At the phonons alone in r2SCAN, at 300 K level, Al₄ZnNi (P4/mcc) (spin-orbit: if heavy) shows a phonon-limited resistivity at 300 K in r2SCAN, with any correction for spin-orbit coupling of 8.51 μΩ cm and a mean free path of electrons at 300 K in r2SCAN, with any correction for spin-orbit coupling of 12.7 nm.

At the phonons alone in r2SCAN, at 300 K level, Ti2AlC MAX phase (P63/mmc) (spin-orbit: if heavy) shows a phonon-limited resistivity at 300 K in r2SCAN, with any correction for spin-orbit coupling of 11.14 μΩ cm and a mean free path of electrons at 300 K in r2SCAN, with any correction for spin-orbit coupling of 15.7 nm.

According to the Boltzmann equation for a metal (on r2SCAN's electron-phonon coupling, with PBEsol's spin-orbit correction), PtPd₄Li₅ (R-3m) (spin-orbit: if heavy) has a phonon-limited resistivity at 300 K in r2SCAN, with any correction for spin-orbit coupling of 3.83 μΩ cm, a phonon-limited resistivity at 300 K along the best direction in r2SCAN, with any correction for spin-orbit coupling of 2.82 μΩ cm, a ratio of the highest to the lowest resistivity by direction in r2SCAN, with any correction for spin-orbit coupling of 4.83, a mean free path of electrons at 300 K in r2SCAN, with any correction for spin-orbit coupling of 33.8 nm, a Drude lifetime of the electrons at 300 K in r2SCAN, with any correction for spin-orbit coupling of 34.6 fs and a resistivity at 300 K of a square wire 8 nm wide in r2SCAN, with any correction for spin-orbit coupling of 7.5 μΩ cm.

According to phonons alone in r2SCAN, at 300 K, BeB7P8 (F-43m) (spin-orbit: if heavy) has a phonon-limited resistivity at 300 K in r2SCAN, with any correction for spin-orbit coupling of 29.14 μΩ cm and a mean free path of electrons at 300 K in r2SCAN, with any correction for spin-orbit coupling of 9.5 nm.

According to phonons alone in r2SCAN, at 300 K, 211 MAX phase AlV₂C (spin-orbit: if heavy) has a phonon-limited resistivity at 300 K in r2SCAN, with any correction for spin-orbit coupling of 18.54 μΩ cm and a mean free path of electrons at 300 K in r2SCAN, with any correction for spin-orbit coupling of 7.0 nm.

At the the Boltzmann equation for a metal (on r2SCAN's electron-phonon coupling, with PBEsol's spin-orbit correction) level, Pd2Au3 (Cmcm) (spin-orbit: if heavy) shows a phonon-limited resistivity at 300 K in r2SCAN, with any correction for spin-orbit coupling of 3.34 μΩ cm, a phonon-limited resistivity at 300 K along the best direction in r2SCAN, with any correction for spin-orbit coupling of 2.65 μΩ cm, a ratio of the highest to the lowest resistivity by direction in r2SCAN, with any correction for spin-orbit coupling of 1.66, a mean free path of electrons at 300 K in r2SCAN, with any correction for spin-orbit coupling of 43.5 nm, a Drude lifetime of the electrons at 300 K in r2SCAN, with any correction for spin-orbit coupling of 51.4 fs and a resistivity at 300 K of a square wire 8 nm wide in r2SCAN, with any correction for spin-orbit coupling of 20.8 μΩ cm.

At the phonons alone in r2SCAN, at 300 K level, Al₅GaTiSc (P4/mmm) (spin-orbit: if heavy) shows a phonon-limited resistivity at 300 K in r2SCAN, with any correction for spin-orbit coupling of 12.26 μΩ cm and a mean free path of electrons at 300 K in r2SCAN, with any correction for spin-orbit coupling of 12.9 nm.

According to the Boltzmann equation for a metal (on r2SCAN's electron-phonon coupling, with PBEsol's spin-orbit correction), HfTiCuGa2Al3 (Pmm2) (spin-orbit: if heavy) has a phonon-limited resistivity at 300 K in r2SCAN, with any correction for spin-orbit coupling of 9.99 μΩ cm, a phonon-limited resistivity at 300 K along the best direction in r2SCAN, with any correction for spin-orbit coupling of 7.58 μΩ cm, a ratio of the highest to the lowest resistivity by direction in r2SCAN, with any correction for spin-orbit coupling of 1.92, a mean free path of electrons at 300 K in r2SCAN, with any correction for spin-orbit coupling of 16.0 nm, a Drude lifetime of the electrons at 300 K in r2SCAN, with any correction for spin-orbit coupling of 20.1 fs and a resistivity at 300 K of a square wire 8 nm wide in r2SCAN, with any correction for spin-orbit coupling of 19.4 μΩ cm.

At the the Boltzmann equation for a metal (on r2SCAN's electron-phonon coupling, with PBEsol's spin-orbit correction) level, Zn₂RbSb₂ (I4/mmm) (spin-orbit: if heavy) shows a phonon-limited resistivity at 300 K in r2SCAN, with any correction for spin-orbit coupling of 34.32 μΩ cm, a phonon-limited resistivity at 300 K along the best direction of 22.93 μΩ cm, a ratio of the highest to the lowest resistivity by direction of 209.90, a mean free path of electrons at 300 K in r2SCAN, with any correction for spin-orbit coupling of 8.3 nm, a Drude lifetime of the electrons at 300 K in r2SCAN, with any correction for spin-orbit coupling of 9.4 fs and a resistivity at 300 K of a square wire 8 nm wide in r2SCAN, with any correction for spin-orbit coupling of 31.3 μΩ cm.

According to phonons alone in r2SCAN, at 300 K, Ni3Ge (P63/mmc) (spin-orbit: if heavy) has a phonon-limited resistivity at 300 K in r2SCAN, with any correction for spin-orbit coupling of 13.03 μΩ cm and a mean free path of electrons at 300 K in r2SCAN, with any correction for spin-orbit coupling of 10.1 nm.

According to phonons alone in r2SCAN, at 300 K, CdAgPd₂ (I4/mmm) (spin-orbit: if heavy) has a phonon-limited resistivity at 300 K in r2SCAN, with any correction for spin-orbit coupling of 2.17 μΩ cm and a mean free path of electrons at 300 K in r2SCAN, with any correction for spin-orbit coupling of 58.9 nm.

At the phonons alone in r2SCAN, at 300 K level, In₂Ti₄B₂C (R-3m) (spin-orbit: if heavy) shows a phonon-limited resistivity at 300 K in r2SCAN, with any correction for spin-orbit coupling of 14.72 μΩ cm and a mean free path of electrons at 300 K in r2SCAN, with any correction for spin-orbit coupling of 14.2 nm.